monoclinic Hg2ZnCdSeTe3 (Cm) was studied in DFT (LDA) (remark: doubtful: it includes the strain energy of another functional's geometry), where its enthalpy of formation equals -0.2 eV per atom. Within DFT (PBEsol), rhombohedral InYNa2I6 (R3) is found to have an enthalpy of formation of -1.3 eV per atom. V2Ru (P-3m1) was studied in PET-OMat-S (machine-learned potential), where its enthalpy of formation equals -0.3 eV per atom. Within RPA@r2SCAN, rhombohedral Sr2TeI2 (R-3m) is found to have an enthalpy of formation of -2.1 eV per atom. Within PET-MAD-S 1.6+D3(BJ) (machine-learned potential), monoclinic calcium chloride iodide (C2/m) is found to have an enthalpy of formation of -2.5 eV per atom. monoclinic ZnSbS3 (C2/m) was studied in HSE06+D3(BJ) (remark: doubtful: it relaxed to a cell whose proportions differ from the given one's by over 8%), where its enthalpy of formation equals -0.4 eV per atom. rhombohedral InB4AsSb4 (R3m) was studied in DFT (r2SCAN), where its enthalpy of formation equals 0.3 eV per atom. Within vdW-DF3-opt1, rhombohedral AuSr2As (R-3m) is found to have an enthalpy of formation of -1.0 eV per atom. Within DFT (LDA), ScGa2AlN4 (P2/m) (remark: doubtful: it includes the strain energy of another functional's geometry) is found to have an enthalpy of formation of -1.3 eV per atom. rock-salt GaAs (Fm-3m) was studied in DFT (LDA), where its enthalpy of formation equals -0.1 eV per atom. Experiment gives GaAs (F-43m) a formation enthalpy of -71 kJ/mol. orthorhombic AlK3P2 (Ibam) was studied in DFT (r2SCAN), where its enthalpy of formation equals -0.6 eV per atom. Within SevenNet-l3i5 (machine-learned potential), tetragonal AuRhMg4 (P4/mmm) (remark: doubtful: it relaxed to a cell whose proportions differ from the given one's by over 8%) is found to have an enthalpy of formation of -0.4 eV per atom. Within PBEsol+D3, CaInLaGa (F-43m) is found to have an enthalpy of formation of -0.5 eV per atom. trigonal HfNaKF6 (P312) was studied in WC, where its enthalpy of formation equals -3.4 eV per atom. Within DFT (r2SCAN), hexagonal HfTe (P-6m2) is found to have an enthalpy of formation of -0.8 eV per atom. Within DFT (PBEsol), Pb5STe4 (R-3m) is found to have an enthalpy of formation of -0.4 eV per atom. cubic barium fluoride (C2/m before relaxation) was studied in RPA@r2SCAN, where its enthalpy of formation equals -4.1 eV per atom. Experimentally, it has a formation enthalpy of -286.9 kcal/mol (single crystal, 298 K). orthorhombic Zn3Ag3PdCo2Sc3 (Imm2) was studied in DFT (r2SCAN), where its enthalpy of formation equals -0.3 eV per atom. TlGaSe2 (Pmn21) was studied in DFT (r2SCAN), where its enthalpy of formation equals -0.4 eV per atom. tetragonal AlZr2Y (P4/mmm) was studied in DFT (r2SCAN), where its enthalpy of formation equals -0.2 eV per atom. BaEu4Cd (P4/mmm) was studied in PET-OMat-S (machine-learned potential), where its enthalpy of formation equals -0.1 eV per atom. Within vdW-DF-cx, rhombohedral Zn2CdMg2Te5 (R3m) (remark: doubtful: it includes the strain energy of another functional's geometry) is found to have an enthalpy of formation of -0.5 eV per atom. orthorhombic RhCr (Pmma) was studied in DFT (PBEsol), where its enthalpy of formation equals -0.1 eV per atom. SrCaGa (P4/nmm) was studied in PET-MAD-S 1.6 (machine-learned potential), where its enthalpy of formation equals -0.3 eV per atom. Within DFT (PBEsol), monoclinic Al2AuPd3Mg4 (C2) is found to have an enthalpy of formation of -0.6 eV per atom. Within SCAN+rVV10, orthorhombic ordered Sn0.125Si0.875 (Cmm2) is found to have an enthalpy of formation of 0.2 eV per atom. Within PET-MAD-S 1.6+D3(BJ) (machine-learned potential), orthorhombic MgK2H3F (Immm) is found to have an enthalpy of formation of -1.1 eV per atom. tetragonal Zn2Ca3Eu (P4mm) was studied in PET-OMat-S (machine-learned potential), where its enthalpy of formation equals -0.2 eV per atom. Within DFT (PBEsol), CsRb3I8 (Cm) is found to have an enthalpy of formation of -1.2 eV per atom. Within DFT (r2SCAN), tetragonal Ta2Y2GeSi (P4mm) is found to have an enthalpy of formation of -0.7 eV per atom. Within DFT (r2SCAN), monoclinic NbTa2Mg3N6 (C2/m) is found to have an enthalpy of formation of -1.3 eV per atom. tetragonal Zr2As2S (I4/mmm) was studied in DFT (PBEsol), where its enthalpy of formation equals -0.8 eV per atom.